amorphous InGaZnO4 with 6.9 OH per nm², surface O atom (bonded to Zn and Ga, and to C of the adsorbate; 0.5 Å below the adsorbate-free surface's top heavy atom) beside intact adsorbed CO2, coverage 0.86 per nm²; PBEsol ΔSCF on r2SCAN+rVV10 geometries (remark: its lab check passed, but had no case like this; one small patch, and a learned potential made the glass; the surface is metastable, as it has a lower form; at best metastable, as a reacted form is lower; a bond of the surface opens); binding energy E$_b$ of the oxygen 1s level with respect to the vacuum level of the surface without adsorbates (calibrated to one measured line): 536.81 eV; E$_B$(O 1s) − E$_B$(substrate O 1s): 2.17 eV
interstitial H in amorphous In-Ga oxide (In:Ga = 1:5), charge +1, as a hydroxyl whose O is bonded to Ga at 2.00 Å, In at 2.23 Å, Ga at 2.26 Å, with the next O 1.86 Å from H; r2SCAN (remark: a learned potential made the glass; this method's wavenumbers just missed their lab check); O-H stretching vibration wavenumber without anharmonic correction: 3413 1/cm; d_O-H: 0.981 Å; Bader charge on H: 0.61 e
Si(110) with a single hydrogen atom chemisorbed on each first-layer silicon atom, etch step (*Si)(*SiH)2SiH + MeOH(g) → (*Si)(*SiH)2Si(OCH3) + H2(g) (MeOH replacing H), 1.25 nm² surface cell; HSE06-D3(BJ)//r2SCAN+rVV10 with a CCSD(T) cluster correction (remark: not checked against measurements); binding energy of the reactant to the surface (negative if bound): -0.21 eV; ΔE$_{rxn}$ with reactants and products at infinite separation: -0.67 eV; ΔE (separated reactants → adsorbed products): -0.72 eV; E$_{des}$ of the gaseous product: 0.05 eV
bare TiN(100), reaction [C4H7O]* + Mo(NtBu)2(NMe2)2 → NMe2* + [C4H7O]Mo(NtBu)2(NMe2)* (Mo(NtBu)2(NMe2)2 = bis(tert-butylimido)bis(dimethylamido)molybdenum) at a full inhibitor layer of butanal (bound by butanal → C4H7O* + ½ H2; 5.6 per nm²), 1.78 nm² cell; optB88-vdW//r2SCAN+rVV10 (remark: not checked against measurements; from a constrained structure, not a true saddle); apparent activation energy relative to the separated reactants: 5.12 eV
BaAl2Si2 (Pnma), r2SCAN structure, axes b < a < c; PBEsol; product of bulk resistivity and electron mean free path for current along a, with constant mean free path: 119 ×10⁻¹⁶ Ω m²; resistivity–mean free path product for transport along b, constant-λ approximation: 63.9 ×10⁻¹⁶ Ω m²; ρ₀λ product along c (constant mean free path approximation): 206 ×10⁻¹⁶ Ω m²; resistivity scaling figure of merit ρλ (constant-λ approximation, from orientation-averaged σ): 104 ×10⁻¹⁶ Ω m²
AB-type thermal ALD of Ru on Ru(0001) (A = [RuCl2(CO)3]2, B = O2), doses: 10 Pa for 2 s then 100 Pa for 10 s, with 5 s purges; a mean-field microkinetic model on r2SCAN+rVV10//rev-vdW-DF2 (worse than guessing on published processes) (remark: this model missed its lab check; the model has no sink for the precursor's carbon, so any that stays limits growth; no growth of Ru, with solid RuO2 favoured; that may be false, as this functional puts deposition too far uphill); net Ru atom uptake per ALD cycle at 100 °C: 0.00 atoms/nm²; net Ru atom uptake per ALD cycle at 200 °C: 0.00 atoms/nm²; net Ru atom uptake per ALD cycle at 300 °C: 0.00 atoms/nm²
amorphous SiO$_2$ with 4.1×10¹⁴ OH/cm², reaction Ru(tmm)(CO)3 → Ru(tmm)(CO)2* + CO (Ru(tmm)(CO)3 = tricarbonyl(trimethylenemethane)ruthenium) at a full inhibitor layer of (dimethylamino)trimethylsilane (bound by SiMe3(NMe2) + H* → SiC3H9* + C2H7N; 2.8 per nm²), less one molecule per cell,, 1.45 nm² supercell; r2SCAN+rVV10 (remark: one patch of a glass that a learned potential made; the slab has a lower form); reacting Ru···O separation at the transition state: 2.84 Å; reacting Ru···C separation at the transition state: 2.79 Å
a single Ir adatom at an A step (with a square microfacet), with W in every second site of its edge, of Ir(111); transition-state theory on RPBE with r2SCAN+rVV10's prefactor (remark: the same calculation in r2SCAN+rVV10 missed its lab check on barriers; the added element's arrangement is assumed); hop-over (roll-over) step-descent rate per path at 25 °C: 1.4e+07 s⁻¹; hop-over (roll-over) step-descent rate per path at 100 °C: 1.5e+08 s⁻¹; hop-over (roll-over) step-descent rate per path at 250 °C: 2.4e+09 s⁻¹; hop-over (roll-over) step-descent rate per path at 400 °C: 1.1e+10 s⁻¹
IrAl (Pm-3m), neutral Ir vacancy, removed Ir referred to the pure element; PBEsol on rescaled r2SCAN geometries (remark: not checked against measurements; the real crystal is probably full of vacancies, unlike this ideal one); formation energy E$_f$: 0.66 eV
gas-phase dissociative ionization e⁻ + iPr → C3H6 + H⁺ + 2 e⁻, parent molecule: isopropyl radical; CCSD(T)//ωB97X-D3(BJ) (remark: not checked against measurements); thermochemical threshold E$_{th}$(0 K): 15.10 eV
freestanding (010)-oriented Hf$_{0.5}$Zr$_{0.5}$O$_2$ thin film 6 cation layers thick, cut from the ferroelectric orthorhombic Pca2_1 phase, c is the polar axis, cation planes alternate between Hf and Zr, in-plane strain -1.5% (biaxial), nothing adsorbed; one-shot HSE06 on r2SCAN+rVV10 orbitals and geometries (remark: not checked against measurements; the k-mesh can miss a band edge); EA (bulk band edge, mean of both faces): 2.52 eV
amorphous indium-zinc oxide (2:1 In:Zn), O atom (bonded to 2 In and 1 Zn at 1.92 to 2.07 Å), defect-free, melt-quenched sample 1; HSE06 on r2SCAN geometries (remark: such values missed their lab check; a learned potential made the glass); nuclear quadrupole coupling constant C_Q of ¹⁷O: 5.64 MHz
free-standing (101) slab of tetragonal (P42/nmc) HfO$_2$ with 5 cation layers, top and bottom surfaces each with 3 NH$_3$ added per 45 Å², Miller indices of the 3.6 × 3.6 × 5.2 Å cell; r2SCAN on r2SCAN+rVV10 geometries (remark: not checked against measurements); parent-crystal ΔE vs. bulk monoclinic (P21/c): 147.5 meV per cation
clean Co(0001), ordered monolayer of the alcohol C4H10O (R-OH → RO* + ½ H2, R = butyl), 1-molecule cell, 3.81 molecules/nm²; BEEF-vdW on rev-vdW-DF2 geometries (remark: not checked against measurements; uncertain by about 0.2 μB); adsorption-induced change in the spin magnetic moment of the ferromagnetic slab: 0.1 μB per molecule
Sc-substituted wurtzite AlN (50% of all cation sites) with neighboring c-plane cation layers filled one by one, σ = 0, Al$_{24}$Sc$_{24}$N$_{48}$ cell, lowest unconstrained +P → −P path found for 48 f.u.; r2SCAN+rVV10; volume per cation site at the transition state: 23.92 Å^3; ratio of lattice constants c/a at the transition state: 1.369; calculated VBM–CBM gap (at the transition state): 3.17 eV
two-step (AB) thermal ALD of Mo on single-crystal Mo(110), A = Mo(C$_6$H$_6$)$_2$, B = H$_2$, doses: 10 Pa for 2 s then 100 Pa for 10 s, with 5 s purges; a mean-field microkinetic model on rev-vdW-DF2 (worse than guessing on published processes) (remark: this model missed its lab check; the model has no sink for the precursor's carbon, so any that stays limits growth; no growth of Mo, with solid MoC favoured; that may be false, as this functional puts deposition too far uphill); net Mo atom uptake per ALD cycle at 300 °C: 0.0061 atoms/nm²
adsorbed CHC on the (211) surface of rhodium, surface cell area 1.07 nm²; rev-vdW-DF2 (remark: the surface itself rearranges); work function of the adsorbate-covered surface at 8.4 per nm²: 3.93 eV; average net Bader charge on each adsorbate at 8.4 nm^-2: -0.45 e; work function of the adsorbate-covered surface at 9.4 per nm²: 3.96 eV; average net Bader charge on each adsorbate at 9.4 nm^-2: -0.44 e; work function of the adsorbate-covered surface at 11.2 per nm²: 4.52 eV; average net Bader charge on each adsorbate at 11.2 nm^-2: -0.39 e
Sr–Xe pair (neutral atoms, isolated), lowest electronic state identified; scalar-relativistic r2SCAN; energy of the highest occupied orbital at an internuclear distance of 0.8 Å: -3.06 eV; energy of the highest occupied orbital at an internuclear distance of 0.9 Å: -2.75 eV; energy of the highest occupied orbital at an internuclear distance of 1 Å: -2.39 eV; energy of the highest occupied orbital at an internuclear distance of 1.1 Å: -2.01 eV; energy of the highest occupied orbital at an internuclear distance of 1.2 Å: -2.74 eV; energy of the highest occupied orbital at an internuclear distance of 1.3 Å: -3.33 eV
β-Ga2O3 (C2/m), F on O's site next to S on O's site, charge +1, on the O site with 3 Ga at 1.84 to 1.94 Å, atom: S with 3 Ga at 2.18 to 2.31 Å, 1 F at 2.80 Å and 1 O at 2.82 Å, part of the defect; r2SCAN ΔSCF (remark: such values missed their lab check, which had only other elements); S 2p BE shift referenced to the sulfur-on-oxygen defect with charge 0: 0.37 eV; S 2p BE shift due to initial-state effects, relative to the S-on-O defect at q = 0: 0.39 eV; final-state contribution to the S 2p core-level shift relative to S on the O site in charge state 0: -0.02 eV
the gas-phase reaction BiH2(NHtBu) → BiH2(NH2) + Me2C=CH2; PBE0-D3(BJ) (remark: not checked against measurements); reaction enthalpy ΔH$_r$ at T = 298 K: 69.7 kJ/mol; entropy of reaction at 298 K and 1 bar: 184 J/(mol K)
beta-Si3N4 (P63/m), As on N's site, in its lowest form at each charge; DD-r2SCAN (remark: its two charges lie on unlike sites or axes; not checked against measurements); (2+/0) defect level above the top of the valence band: 2.15 eV; pressure coefficient of ε(+2/0) − E$_V$: -7 meV/GPa; d[E$_C$ − ε(+2/0)]/dP: 21 meV/GPa
gas-phase dissociative electron attachment e⁻ + SnH3(tBu) → SnH3⁻ + tBu; PBE0-D3(BJ)//ωB97X-D3(BJ) (remark: not checked against measurements); thermochemical threshold E$_{th}$(0 K): 0.51 eV
one Cr atom on free-standing pristine monolayer 1T-PtS2, at the transition state for passing through; r2SCAN+rVV10; energy cost of deforming the sheet: 5.93 eV
zinc blende gallium(III) antimonide (F$\bar{4}$3m), point defect $\mathrm{Ni_{i}}$, growth conditions chosen to minimise the dopant's formation energy, Ni chemical potential -0.53 eV referenced to the element; r2SCAN+rVV10 with HSE06 band edges (remark: an unsure finite-size correction; a lower state may be missing; not checked against measurements); formation energy at the VBM for charge state +2: 2.61 eV; formation energy at the VBM for charge state 0: 1.97 eV; formation energy for E$_F$ in the middle of the band gap: 1.97 eV